DFT results

We ran r2SCAN meta-GGA on the (11-20) surface of GdCd2 in P6/mmm (7.4 Å film) and found that its work function φ is 3.98 eV. We ran DFT-LDA on the (100) surface of Zn2In3 in P4/mbm (3.6 Å film) and found that its work function φ is 3.83 eV. When the (110) MoCu$_{5}$ surface in P4/mmm (5.4 Å film) is calculated with r2SCAN meta-GGA, the work function φ is 4.48 eV. We ran HSE06 hybrid DFT on the (10$\bar{1}$0) Mn$_{2}$ZnC surface in P6$_{3}$/mmc (9.7 Å film) and found that its work function φ is 3.43 eV. When the (101) Pt$_{4}$Pd$_{5}$Ge$_{4}$ surface in I4/m (7.4 Å film) is calculated with DFT (PBEsol), the work function φ is 5.13 eV. We ran r2SCAN+rVV10 on a (100)-oriented surface of BaNiO2 (barium nickel oxide) in Cmcm (d_slab = 8.4 Å) and found that its work function φ is 3.34 eV. When the (110) RuIr$_{2}$Co surface in P4/mmm (3.8 Å film) is calculated with r2SCAN meta-GGA (remark: doubtful), the work function φ is 5.14 eV. When a (110)-oriented film of MgSc$_{3}$Ir$_{2}$ (about 9 Å thick (on the ordered crystal's own axes), with Pt for the outermost Ir) is calculated with r2SCAN meta-GGA, the work function φ is 3.69 eV. We ran BEEF-vdW on the (110) tetragonal GeP surface (12.5 Å film) and found that its work function φ is 4.69 eV. We ran rev-vdW-DF2 on a sheet of WReO6 in Amm2 (1 layer) (remark: doubtful) and found that its work function φ is 6.03 eV. We ran r2SCAN+D3(BJ) on the (100) MgAgZn$_{2}$ surface in I$\bar{4}$m2 (4.1 Å film) and found that its work function φ is 3.79 eV. We ran r2SCAN meta-GGA on the (110) TiTa$_{2}$ surface in I4/mmm (11.6 Å film) and found that its work function φ is 4.73 eV. We ran HSE06 hybrid DFT on the (010) surface of AgGa4Al3 in C2/m (4.3 Å film) and found that its work function φ is 4.44 eV. When the (010) surface of Zr2TiRuN4 in P21/m (8.0 Å film) is calculated with r2SCAN meta-GGA, the work function φ is 3.28 eV. We ran HSE06 hybrid DFT on a (110)-oriented film of SrCd$_{2}$ (about 11 Å thick, with Zn for the outermost Cd) and found that its work function φ is 3.14 eV. We ran HSEsol on a 2D sheet of ZrSnS$_{2}$Te$_{2}$ in Pm (3 layers) (remark: doubtful) and found that its work function φ is 5.69 eV. When the (100) NbMo$_{4}$ surface in I4/m (10.6 Å film) is calculated with SCAN+rVV10, the work function φ is 4.28 eV. We ran DFT (PBEsol) on the (100) surface of LaNiGa3 in I-4m2 (6.3 Å film) and found that its work function φ is 3.68 eV. We ran HSE06 hybrid DFT on the (11$\bar{2}$0) RuRhCoAl surface in P3m1 (4.1 Å film) and found that its work function φ is 4.33 eV. When the (100) HfNiGe surface in Pnma (12.9 Å film) is calculated with r2SCAN meta-GGA, the work function φ is 4.64 eV. We ran v2-sregTM on the (111) surface of Mn3Ir in Pm-3m (8.2 Å film) (remark: doubtful) and found that its work function φ is 5.24 eV. When the (010) Ba$_{4}$Ag$_{2}$N surface in P2$_{1}$/m (7.7 Å film) is calculated with MS-PBEl (remark: doubtful: the cells may differ in a second way, such as a distortion that only some of them made, so their differences needn't come from the stated change), the work function φ is 2.15 eV. We ran DFT (PBEsol) on the (100) surface of Y3GeTe2 in Immm (8.4 Å film) and found that its work function φ is 3.49 eV. When the (10$\bar{1}$0) Ru$_{2}$Ir$_{2}$CuAl$_{3}$ surface in R$\bar{3}$m (6.1 Å film) is calculated with DFT-LDA, the work function φ is 4.78 eV.